gas-phase ligand exchange SiH3N(CH3)2 + Al(CH3)3 → SiH3CH3 + Al(N(CH3)2)(CH3)2
functional: ωB97X-D3(BJ)
298 K reaction entropy at 1 bar: -25.0 J/(mol K)
zero-point vibrational energy contribution to the heat of reaction: 3.9 kJ mol⁻¹

amorphous mixed oxide of indium, gallium and zinc in the atomic proportions 4:2:3, O atom (bonded to 1 In and 3 Zn at 1.98 to 2.08 Å), no defects, quench #2
functional: DFT-r2SCAN
remark: such values missed their lab check; a learned potential made the glass; the sign means little, as η is near 1
nuclear quadrupole coupling constant C_Q of ¹⁷O: 2.27 MHz
EFG asymmetry parameter η: 0.96

gas-phase dissociative electron attachment e⁻ + SeMe(iPr) → SeMe + iPr⁻
functional: r2SCAN-D4//ωB97X-D3(BJ)
remark: not checked against measurements
thermochemical reaction threshold ΔE(0 K): 2.71 eV

clean TiN(100), MoOCl4 adsorbed on a full inhibitor layer of butylphosphonic acid (bound by BuPO3H2 → PC4H10O3* + ½ H2; 5.6 per nm²), in-plane cell area 1.78 nm², pressure of the gas 10 Pa
functional: transition-state theory on optB88-vdW//r2SCAN+rVV10
remark: not checked against measurements; each molecule is taken to wait as the bound ion; the adsorbed precursor is ionized, so this holds only at about one per cell; with estimated vibrations
base-10 logarithm of the equilibrium fractional coverage of the intact adsorbate at 400 °C, without reactions: -2.9

bare W(110) surface, reaction Ru(EtCp)(NC4H4) → Ru(EtCp)* + NC4H4* (Ru(EtCp)(NC4H4) = (ethylcyclopentadienyl)(pyrrolyl)ruthenium), in-plane cell area 1.13 nm², pressure of the gas 10 Pa
functional: transition-state theory on rev-vdW-DF2//r2SCAN+rVV10
remark: this method missed its lab check on sticking probabilities; a higher saddle may lie on the way; crowded by its periodic images; the adsorbed molecule has a nearly broken bond; the product can fall back, so it assumes a further step that takes 1 s
common logarithm of the net per-site reaction rate in s⁻¹ at 150 °C, competition from other reactions ignored: -4.4
common logarithm of the net per-site reaction rate in s⁻¹ at 250 °C, competition from other reactions ignored: -3.5
common logarithm of the net per-site reaction rate in s⁻¹ at 350 °C, competition from other reactions ignored: -3.0
common logarithm of the net per-site reaction rate in s⁻¹ at 450 °C, competition from other reactions ignored: -2.6

CO2 adsorbed on Al/Ni-terminated NiAl(110) precovered with 8.5 CO per nm², 0.94 nm² cell
functional: RPBE//rev-vdW-DF2
remark: the same calculation in rev-vdW-DF2 missed its lab check on clean surfaces; it binds differently on the clean surface
adsorption energy penalty vs. the clean surface (positive = weaker binding): -0.05 eV

monoclinic HfZrO4 (HZO) (space group Pc, No. 7), Ti substituting for Hf, polar orthorhombic phase, Hf and Zr in alternate (001) planes, charge -2, spin 1, about C1 symmetry, nucleus: Hf with 7 O at 2.06 to 2.29 Å, 3.53 Å from the atom with the most spin
functional: DFT-HSE06
remark: hardly checked against measurements for such a metal; the isotropic part lacks core polarization
smallest-magnitude principal value of the ¹⁷⁷Hf hyperfine tensor: 2.58 MHz
¹⁷⁷Hf HFC principal value A_ii (second largest in magnitude): 2.76 MHz
largest-magnitude principal value of the ¹⁷⁷Hf hyperfine tensor: 3.06 MHz

amorphous mixed oxide of indium, gallium and zinc in the atomic proportions 5:1:6, O atom (bonded to 2 In and 2 Zn; 2.60 Å from the defect) at interstitial H (charge +1; as a hydroxyl; nearest metals Zn at 2.5 Å, In at 2.6 Å, In at 2.7 Å, In at 3.1 Å and Ga at 3.2 Å)
functional: LAK on r2SCAN geometries
remark: such values missed their lab check; a learned potential made the glass
nuclear quadrupole coupling constant C_Q of ¹⁷O: 3.90 MHz

zinc-blende silicon carbide, N interstitial, 3C polytype, charge +2, spin 1/2, about C2v symmetry, nucleus: C with 4 Si at 1.84 to 1.90 Å, 3.66 Å from the atom with the most spin, mean of 4 alike
functional: r2SCAN on HSE06 geometries
remark: in a test radical the isotropic part was over 25% off the all-electron value
A_iso(¹³C): 8.42 MHz
dipolar ¹³C hyperfine coupling constant T (A∥ = a_iso + 2T): 2.92 MHz

monoclinic hafnium oxide, F substituting for O, 3-coordinate O site, mean O–Hf bond length 2.08 Å, spin-only moments 0 μB (charge +1) and 1 μB (charge 0)
functional: DD-r2SCAN
remark: such values missed their lab check
structural relaxation energy of the q = +1 state from the atomic positions of the q = 0 state: 1.13 eV
Huang–Rhys S of the final charge state +1 after a vertical transition at the geometry of charge state 0: 28
accepting-mode phonon energy ħΩ for charge state +1, along the +1/0 configuration coordinate: 34 meV
accepting-mode phonon energy ħΩ for charge state 0, along the +1/0 configuration coordinate: 31 meV

the reaction Ni(CH2CHCH2)(Cp)* → Ni(Cp)* + CH2CHCH2* on Ni-terminated δ-Ni2Si(100) (axes b < a < c)
functional: RPBE//rev-vdW-DF2
remark: the saddle is mainly another motion than the bond's breaking
activation energy from the adsorbed reactant: 0.14 eV
apparent activation energy relative to the gas-phase reactant: -1.15 eV

gaseous TeH(SiMe3), name: hydrido(trimethylsilyl)tellurium
functional: ωB97M-V//ωB97X-D3(BJ)
tellurium 5p content of the orbital vacated by vertical electron removal: 94 %
rms radius of the orbital vacated by ionization without geometry relaxation: 1.7 Å

dissociation of adsorbed CH3NCCH into adsorbed CH3N and CHC on the Al-terminated RuAl(100) surface
functional: r2SCAN+rVV10//rev-vdW-DF2
remark: not checked against measurements
ΔE of reaction with adsorbates at infinite separation: 0.82 eV

amorphous SiO2 with 4.1 Si-CH3 groups/nm², surface C atom (bonded to 3 H, and to C of the adsorbate; 1.7 Å below the adsorbate-free surface's top heavy atom) beside reacted acetic acid (turned into C3H7O2 (with CH3 from the slab, on Si)), surface coverage 0.69 nm⁻²
functional: HSE06 ΔSCF on r2SCAN+rVV10 geometries
remark: its lab check passed, but had no case like this; one small patch, and a learned potential made the glass; other products may be lower
C 1s XPS binding energy referred to the vacuum level of the surface before adsorption and calibrated to a single measured peak: 289.37 eV

bcc molybdenum, substitutional Ir
functional: DFT-r2SCAN
remark: the same calculation in PBEsol missed its lab check
V_rel: -1.5 Å3
rate of change of formation energy with (110) in-plane biaxial tensile strain: 29 meV/%
slope of defect formation energy vs. axial tensile strain, uniaxial stress in the [100] direction: 13 meV/%

bare α-Al2O3(0001), ordered monolayer of the carboxylic acid C13H10O2 (R-COOH → RCOO* + H*, R = biphenyl-4-yl, H* on a surface anion), 5.11 molecules per nm², 2 per cell
functional: r2SCAN+rVV10 on rev-vdW-DF2 geometries
remark: not checked against measurements
reaction energy per molecule relative to the uncoated surface and gas-phase molecules (negative = favorable): -2.99 eV

gas-phase reaction SiF3(NHEt) → SiF3(NH2) + C2H4
functional: ωB97M(2)//PBE0-D3(BJ)
remark: not checked against measurements
ΔH_298K for the reaction: 67.7 kJ mol⁻¹

OH-terminated amorphous TiO2 (4.1 OH nm⁻²), reaction O-H* + MoCl5 → O-MoCl4* + HCl at a full inhibitor layer of acetylacetone (enol) (bound by Hacac + OH* → C5H7O2* + H2O; 2.0 per nm²), less one molecule per cell,, slab cell with a surface area of 1.46 nm²
functional: rev-vdW-DF2//r2SCAN+rVV10
remark: not checked against measurements; one patch of a glass that a learned potential made
transition-state energy referenced to the reactants at infinite separation: -0.82 eV
activation energy from the adsorbed state: 0.19 eV
increase in TS energy caused by the inhibitor, relative to the uninhibited surface, each at its best site: -0.11 eV
energy of the adsorbed products relative to the separated reactants: -1.18 eV
net reaction energy with reactants and products at infinite separation: -0.72 eV

O at the Cu(111)/β-Si3N4(0001) coincidence interface, most favourable interstitial site, a single solute atom per 0.50 nm², 9:1 in-plane cell ratio, misoriented by 0°, Si3N4 strained -0.3%/-0.3%
functional: DFT-r2SCAN
remark: not checked against measurements; an idealized interface, with no sites tried inside the Si3N4
ΔE_seg from a bulk Cu interstitial site (negative = attractive): -2.95 eV

gas-phase dissociative ionization e⁻ + NHMe → CH2=NH⁺ + H + 2 e⁻, parent molecule: methylaminyl radical
functional: ωB97M-V//ωB97X-D3(BJ)
remark: not checked against measurements
thermochemical reaction threshold ΔE(0 K): 11.14 eV

InGaZnO4 (amorphous), In atom (neighbours O at 2.00, 2.13 and 2.15 Å; H at 1.73 Å; nearest metal Zn at 3.29 Å; 1.73 Å from the defect) at an O vacancy holding one H (charge -1; as H on metal; the missing O was bonded to 3 In and 1 Zn; nearest metals Zn at 1.5 Å, Zn at 1.7 Å, Zn at 1.8 Å, Zn at 2.4 Å and Zn at 3.2 Å)
functional: DFT-r2SCAN
remark: such values missed their lab check, which had only other elements; a learned potential made the glass; metals trap two of the electrons, and in HSE06 such forms are almost never as stable as charge +1; includes a lasting rearrangement of the glass
¹¹⁵In quadrupolar coupling constant C_Q: -414 MHz
EFG asymmetry parameter η: 0.25

rhombohedral-stacked WSe2 bilayer in the AbA BcB configuration, under +4% biaxial strain, stacking listed bottom to top, anions in uppercase
functional: HSE06 on r2SCAN+rVV10 geometries
remark: not checked against measurements
E_VBM(Γ) − E_vac (top side): -5.240 eV
wavefunction weight on layer 1 from the bottom at the valence band edge E_v: 45 %
wavefunction weight on layer 2 from the bottom at the valence band edge E_v: 55 %
conduction band minimum at K relative to the top vacuum level: -4.214 eV
wavefunction weight on layer 1 from the bottom at the conduction band edge E_c: 100 %
wavefunction weight on layer 2 from the bottom at the conduction band edge E_c: 0.00 %

amorphous-phase AlF3, reaction Al* + 3 F* + 3 H2(g) → Al vacancy + AlH3(g) + 3 HF(g) at a top Al atom (originally bonded to 5 F), A = 1.39 nm² per surface cell
functional: ωB97M-V//r2SCAN+rVV10
remark: r2SCAN+rVV10 missed its lab check on which materials etch; one site of one small amorphous model
energy of the overall reaction per atom removed: 9.25 eV

ferroelectric ZrO2 (space group Pca2_1) with yttrium on 12.5% of the cation sites filling contiguous a-normal cation layers in succession and compensated by vacancies on 3.12% of the oxygen sites, fully relaxed Zr28Y4O62 supercell, single-domain, x_1 along the long axis and x_3 along P, with P referenced to fluorite
functional: DFT-r2SCAN
remark: not checked against measurements; the polar phase is strongly distorted
C11: 320 GPa
C22: 392 GPa
C33: 380 GPa
C23: 124 GPa
C13: 99 GPa
C12: 118 GPa